MeOH adsorbed on GaN(10-10), with one F on each top Ga and one H on each top N, coverage 1.01 per nm², intact; rev-vdW-DF2//r2SCAN+rVV10 (remark: not checked against measurements); adsorption energy (negative if bound): -0.74 eV
β-Si3N4 [P63/m], Ge on Si's site next to Mg on Si's site, charge -1, spin 1/2, about Cs symmetry, nucleus: Si with 4 N at 1.72 to 1.74 Å, 3.41 Å from the atom with the most spin, mean of 2 alike; DFT-HSE06 (remark: the isotropic part lacks core polarization); Fermi-contact hyperfine coupling a for silicon-29: 3.66 MHz; anisotropic ²⁹Si hyperfine constant b (A∥ = a + 2b): -0.43 MHz
bare amorphous InGaZnO4, band of the umbrella of CH3 bonded to Al (one mode per cell) at the reacting site after the step AlMe2* → AlMe* + Me* (earlier: AlMe3 monomer dissociates at its bond to Me), 1.2 nm² cell; DFT-PBEsol (remark: not checked against measurements; one small patch, and a learned potential made the glass; the product may have lower forms; rough, from few k-points); sum of the two in-plane components of the infrared intensity per cell: 2.4 km/mol
TiAl [P4/mmm, #123], freestanding 2.31 nm (111) film, orientation relative to the four-atom cell axes, thickness of 10 atomic planes; DFT-r2SCAN (remark: magnetic here, unlike the bulk, perhaps spuriously); relaxed interlayer spacing d_1,2 (layers numbered from the top): 2.308 Å; relaxed interlayer spacing d_2,3 (layers numbered from the top): 2.317 Å; relaxed interlayer spacing d_3,4 (layers numbered from the top): 2.311 Å
glassy Ga2O3, Ga atom (neighbours O at 1.86, 1.89 and 1.92 Å; nearest metal Ga at 2.82 Å; 3.09 Å from the defect) with the most spin in its sphere at an O vacancy holding one H (charge 0; as H on metal; the missing O was bonded to 3 Ga; nearest metals Ga at 1.8 Å, Ga at 2.3 Å, Ga at 2.8 Å, Ga at 3.1 Å and Ga at 3.6 Å); DFT-r2SCAN (remark: a learned potential made the glass; this form is never the stable one in HSE06); s-orbital spin population in the atom's PAW sphere: 0.188 electrons; p contribution to the atom's net spin in its projector augmented-wave (PAW) sphere: 0.115 electrons; d-projected spin population within the atomic PAW sphere: 0.005 electrons
amorphous InGaO_x (In/Ga = 1/2), Ga atom (bonded to 5 O; 3.89 Å from the defect) at an O vacancy holding one H (charge +1; as H on metal; the missing O was bonded to 1 In and 2 Ga; nearest metals Ga at 1.8 Å, Ga at 1.9 Å, In at 2.1 Å, Ga at 3.0 Å and Ga at 3.3 Å); HSE06 on r2SCAN geometries (remark: such values missed their lab check; a learned potential made the glass); ⁷¹Ga quadrupole coupling constant (C_Q): 9.8 MHz
the reaction 3 MoI4(g) + 13 SiCl4(g) + 8 H2(g) → Mo3Si(s) + 12 SiCl3I(g) + 16 HCl(g); CCSD(T) with measured sublimation enthalpies and rev-vdW-DF2's formation energy of the solid; Δ_rH(298 K): 4.08 eV
the reaction CHCHCHCCHCH* → CHCHCCHCCH* + H* on Rh(100); RPBE//rev-vdW-DF2; activation energy from the adsorbed reactant: 0.72 eV